Simulation summary

compound	method	remark	result
a-HfO₂–Ta₂O₅ (96.4 mol% HfO₂, 3.6 mol% Ta₂O₅)	r2SCAN+rVV10	a learned potential made the glass	density 9.342 g cm⁻³; Young's modulus 137 GPa; mean cationic coordination number ⟨CN⟩ 6.35; average bond length 2.094 angstrom; formation energy -3.67 eV per atom
amorphous In0.56Sn0.25W0.19O1.91	r2SCAN+rVV10	a learned potential made the glass	density 6.789 g cm⁻³; Young's modulus 94.6 GPa; mean cationic coordination number ⟨CN⟩ 5.66; average bond length 2.083 angstrom; formation energy -1.89 eV per atom
amorphous In0.68Al0.2Si0.06Sn0.06O1.56	r2SCAN+rVV10	a learned potential made the glass	density 5.978 g cm⁻³; Young's modulus 109 GPa; mean cationic coordination number ⟨CN⟩ 5.41; average bond length 2.073 angstrom; formation energy -2.13 eV per atom
amorphous Ge5In6Se89	r2SCAN+rVV10	a learned potential made the glass	density 4.422 g cm⁻³; Young's modulus 14.5 GPa; average atomic coordination 2.29; average bond length 2.430 angstrom; formation energy -0.0353 eV per atom
amorphous Ti0.6Ta0.2Zr0.2	r2SCAN	a learned potential made the glass	density 7.380 g cm⁻³; average atomic coordination 12.2; average bond length 2.976 angstrom; formation energy 0.154 eV per atom
amorphous Co63Ni23Nb14	r2SCAN	a learned potential made the glass	density 8.927 g cm⁻³; average atomic coordination 12.3; average bond length 2.557 angstrom; formation energy 0.0672 eV per atom
amorphous SiOxNy (N/(N+O) = 0.46)	r2SCAN+rVV10	a learned potential made the glass	density 2.657 g cm⁻³; Young's modulus 152 GPa; mean cationic coordination number ⟨CN⟩ 3.99; average bond length 1.690 angstrom; formation energy -1.96 eV per atom
amorphous In0.71Ge0.29O1.645	r2SCAN+rVV10	a learned potential made the glass	density 6.214 g cm⁻³; Young's modulus 98.6 GPa; mean cationic coordination number ⟨CN⟩ 5.40; average bond length 2.075 angstrom; formation energy -1.78 eV per atom
amorphous Si52La35Al13 oxynitride with 37% N	r2SCAN+rVV10	a learned potential made the glass	density 4.330 g cm⁻³; Young's modulus 102 GPa; mean cationic coordination number ⟨CN⟩ 5.01; average bond length 2.110 angstrom; formation energy -2.57 eV per atom
amorphous Al0.8Si0.2OxNy (N/(N+O) = 0.44)	r2SCAN+rVV10	a learned potential made the glass	density 3.115 g cm⁻³; Young's modulus 194 GPa; mean cationic coordination number ⟨CN⟩ 4.31; average bond length 1.828 angstrom; formation energy -2.28 eV per atom
amorphous S76Sb14Se10	r2SCAN+rVV10	a learned potential made the glass	density 2.960 g cm⁻³; Young's modulus 12.5 GPa; average bond length 2.271 angstrom; formation energy 0.0123 eV per atom
amorphous Zr0.56Hf0.44OxNy (N/(N+O) = 0.2)	r2SCAN+rVV10	a learned potential made the glass	density 7.502 g cm⁻³; Young's modulus 152 GPa; mean cationic coordination number ⟨CN⟩ 6.34; average bond length 2.143 angstrom; formation energy -3.26 eV per atom
amorphous La0.6Si0.33Ti0.07O1.7	r2SCAN+rVV10	a learned potential made the glass	density 5.132 g cm⁻³; Young's modulus 77.8 GPa; mean cationic coordination number ⟨CN⟩ 5.97; average bond length 2.279 angstrom; formation energy -3.53 eV per atom
amorphous Sn0.61Ga0.32Zn0.07O1.77	r2SCAN+rVV10	a learned potential made the glass	density 6.213 g cm⁻³; Young's modulus 132 GPa; mean cationic coordination number ⟨CN⟩ 5.52; average bond length 2.021 angstrom; formation energy -1.81 eV per atom
amorphous In0.53Ga0.37Zr0.1O1.55	r2SCAN+rVV10	a learned potential made the glass	density 6.133 g cm⁻³; Young's modulus 115 GPa; mean cationic coordination number ⟨CN⟩ 5.34; average bond length 2.070 angstrom; formation energy -2.08 eV per atom
amorphous Al37Si34Hf29 oxynitride with 46% N	r2SCAN+rVV10	a learned potential made the glass	density 5.453 g cm⁻³; Young's modulus 176 GPa; mean cationic coordination number ⟨CN⟩ 4.74; average bond length 1.916 angstrom; formation energy -2.35 eV per atom
amorphous Zr53Ni24N23	r2SCAN	a learned potential made the glass	density 7.008 g cm⁻³; average atomic coordination 10.7; average bond length 2.809 angstrom; formation energy -0.882 eV per atom
amorphous Si0.71Ti0.17Na0.12O1.82	r2SCAN+rVV10	a learned potential made the glass	density 2.440 g cm⁻³; Young's modulus 66.1 GPa; mean cationic coordination number ⟨CN⟩ 4.27; average bond length 1.781 angstrom; formation energy -2.98 eV per atom
amorphous Si0.73Al0.17Ge0.1O1.915	r2SCAN+rVV10	a learned potential made the glass	density 2.430 g cm⁻³; Young's modulus 67.2 GPa; mean cationic coordination number ⟨CN⟩ 4.01; average bond length 1.653 angstrom; formation energy -2.86 eV per atom
amorphous In0.76Al0.17W0.07O1.605	r2SCAN+rVV10	a learned potential made the glass	density 6.364 g cm⁻³; Young's modulus 106 GPa; mean cationic coordination number ⟨CN⟩ 5.40; average bond length 2.088 angstrom; formation energy -2.06 eV per atom
amorphous Hf0.59Al0.18Zr0.18Si0.05O1.91	r2SCAN+rVV10	a learned potential made the glass	density 7.312 g cm⁻³; Young's modulus 127 GPa; mean cationic coordination number ⟨CN⟩ 5.89; average bond length 2.046 angstrom; formation energy -3.58 eV per atom
amorphous Fe73B22C5	r2SCAN	a learned potential made the glass	density 7.218 g cm⁻³; average atomic coordination 11.8; average bond length 2.427 angstrom; formation energy 0.0439 eV per atom
amorphous Co51Fe38P11	r2SCAN	a learned potential made the glass	density 7.956 g cm⁻³; average atomic coordination 12.5; average bond length 2.539 angstrom; formation energy -0.0426 eV per atom
amorphous In0.78Zn0.15Zr0.07O1.46	r2SCAN+rVV10	a learned potential made the glass	density 6.687 g cm⁻³; Young's modulus 110 GPa; mean cationic coordination number ⟨CN⟩ 5.51; average bond length 2.140 angstrom; formation energy -1.91 eV per atom